Simulation summary

RPBE//r2SCAN+rVV10 predicts that the reaction C (second layer) + Si (top layer) → C (top layer) + Si (second layer) (direct exchange between the top two layers; the two bonded atoms swap places directly, with no adatom or vacancy to help) on adsorbate-free Si(001)-(2×1) (2.36 nm² supercell) (remark: not checked against measurements; a bare dimer is flat rather than buckled in some state; a structure isn't fully relaxed; its electronic state is in doubt) has an activation barrier from an intermediate of 1.87 eV, a reverse barrier relative to an intermediate state of 2.24 eV and an effective energy barrier (largest climb from any state to any later state on the path) of 1.89 eV.
CCSD(T)//ωB97X-D3(BJ) predicts that the gas-phase dissociative ionization e⁻ + SiMe2(OSiH3) → SiMe(OSiH3)⁺ + CH3 + 2 e⁻ (remark: not checked against measurements) has a thermochemical threshold at 0 K of 10.24 eV.
ωB97M-V//ωB97X-D3(BJ) gives gaseous PdOBr (name: bromooxopalladium) a Pd-centred 4d character of the orbital holding the additional electron in the structurally relaxed anion of 51 %, an O-centred 2p character of the orbital holding the additional electron in the structurally relaxed anion of 21 %, a Pd-centred 5s character of the orbital holding the additional electron in the structurally relaxed anion of 12 %, a weight of the relaxed anion's excess-electron orbital outside the span of the occupied free-atom shells of 12 % and an RMS orbital radius of the additional electron in the relaxed negative ion of 1.5 angstrom.
r2SCAN on r2SCAN+rVV10 geometries predicts that an O atom (in OH; bonded to H, and to 3 Mo of the surface; one of 2 alike) of reacted H2O2 (split into 2 × OH (on Mo)) on pristine Mo(110) (surface coverage 0.89 nm⁻²) (remark: other products may be lower) has a Q_Bader of O (ground state) of -1.33 e, a Bader charge of O with the core hole (hole charge included) of -0.95 e and a number of electrons gained by the adsorbate on core-hole formation from Bader analysis, which overestimates the charge transfer of 0.46.
transition-state theory on optB88-vdW//r2SCAN+rVV10 predicts that the reaction MoCl5 → MoCl4* + Cl* at a full inhibitor layer of ethanol (bound by EtOH → C2H5O* + ½ H2; 4.7 per nm²) on bare Cu(111) surface (1.48 nm² supercell, gas pressure 10 Pa) (remark: not checked against measurements; an unconfirmed saddle; the inhibitors move aside, over an unknown barrier; with estimated vibrations) has a log k (base 10, k in s⁻¹) for the surface reaction from the adsorbed state at 400 °C of 9.6.
scalar-relativistic LDA gives the Na + Ca system (two neutral atoms in free space) (lowest electronic state found, relative to the separated-atom limit) (remark: not checked against measurements) an interaction potential at an internuclear distance of 0.9 Å of 85.41 eV, an interaction potential at an internuclear distance of 1 Å of 60.27 eV, an interaction potential at an internuclear distance of 1.1 Å of 42.21 eV, an interaction potential at an internuclear distance of 1.2 Å of 29.25 eV, an interaction potential at an internuclear distance of 1.3 Å of 20.23 eV and an interaction potential at an internuclear distance of 1.4 Å of 14.16 eV.
PBEsol + Kubo-Greenwood predicts that Al randomly substituted for Y in YAl2 (space group Fd-3m, cubic) (concentration 18% on the yttrium sublattice, 5.9 per 100 sites overall, frozen ions, orientationally averaged) (remark: not checked against measurements) has a residual electrical resistivity of 91.6 μΩ-cm and a residual resistivity per unit defect concentration of 16 μΩ cm per % of sites.
rev-vdW-DF2 gives the MoNF3(a) + H(a) → MoNF2(a) + HF(a) step on a β-Mo2N(001) slab with both Mo and N in the terminating layer (remark: this method missed its lab check) an activation energy relative to the separately adsorbed reactants of 2.30 eV.